crystal & space group & method & formation energy [eV/atom] & measured \\
\hline
BaCaGa & C2/m & DFT-r2SCAN & -0.33 & - \\
V$_3$Ir$_2$Ga$_3$ & P-62m & DFT-r2SCAN & -0.41 & - \\
Te & C2/m & r2SCAN+rVV10 & 0.06 & Te (amorphous): formation enthalpy = 2.7 kcal/mol (298 K, relative to crystalline Te) \\
KSc(SeO3)2 & P63mc & DFT-r2SCAN & -1.89 & - \\
BaZr$_4$Se$_8$ & R-3m & r2SCAN+rVV10 & -1.71 & - \\
Y$_2$MgNi$_2$ & P4/mbm & DFT-r2SCAN & -0.32 & - \\
Ho2CuB4O10 & P21/c & r2SCAN+U & -2.96 & - \\
KBaSiO3(OH) & P21 & DFT-r2SCAN & -2.57 & - \\
Nb$_9$Ni$_4$Ge & I4/mcm & DFT-r2SCAN & -0.23 & - \\
Ba2AuIn3 & Cm & DFT-r2SCAN & -0.66 & - \\
KNb2PS10 & Pca21 & r2SCAN+rVV10 & -0.86 & - \\
Pt$_6$Si$_5$ & P2$_1$/m & DFT-r2SCAN & -0.71 & - \\
Rb2EuF6 & P-3m1 & DFT-r2SCAN & -3.11 & - \\
BaMg$_2$Ru$_2$O$_7$ & I4/mmm & DFT-r2SCAN & -2.08 & - \\
CeAcVN$_4$ & Cmcm & DFT-r2SCAN & -1.39 & - \\
TiIn$_2$ & Cmmm & DFT-r2SCAN & -0.17 & - \\
Ag$_3$Zn & P4/mmm & DFT-r2SCAN & -0.02 & - \\
Sc$_8$NiAu$_2$ & C2/m & DFT-r2SCAN & -0.46 & - \\
TaNi$_{14}$Si & P4/mmm & DFT-r2SCAN & -0.14 & - \\
RbEuTe2O8 & C2/c & DFT-r2SCAN & -1.70 & - \\
Y4MgZnAl2 & R-3m & DFT-r2SCAN & -0.39 & - \\
KPaSe$_2$S & P4/mmm & r2SCAN+rVV10 & -1.61 & - \\
YCrMoO$_6$ & P-31c & r2SCAN+U & -2.65 & - \\
MgTa$_2$Co$_3$Sb$_3$ & Cc & DFT-r2SCAN & -0.36 & - \\
TlCa$_3$Fe$_2$O$_8$ & Pmm2 & r2SCAN+U & -2.18 & - \\
Zr4C2Se & R-3m & DFT-r2SCAN & -1.06 & - \\
Ca8Sb5S & I-4 & r2SCAN+rVV10 & -1.35 & - \\
LaCe$_2$CuN$_4$ & Cmcm & DFT-r2SCAN & -1.33 & - \\
Rb$_2$Ce$_2$Se$_5$ & Cmce & r2SCAN+rVV10 & -1.76 & - \\
Hf$_2$ZrPd$_4$As$_4$ & Pm & DFT-r2SCAN & -0.88 & - \\
Ca$_3$Zn$_2$Sn$_7$ & P2/m & DFT-r2SCAN & -0.31 & - \\
Rb$_3$Sm$_2$HoTe$_6$ & C2/m & r2SCAN+rVV10 & -1.66 & - \\